BaSiN2 (I-42d) by LAK → E_onset (α = 10 μm⁻¹) 3.257 eV, reflectance at 589 nm 17.47 %, RI at 589 nm 2.436, extinction coefficient κ (λ = 589 nm) 0.000, RI at 193 nm 2.539, extinction coefficient κ (λ = 193 nm) 1.201
Hf2S (P-3m1) by hybrid DFT (HSE06) → average DOS within approximately ±0.2 eV of the Fermi level 0.206 states/eV per atom, average Fermi velocity 6.594 10⁵ m/s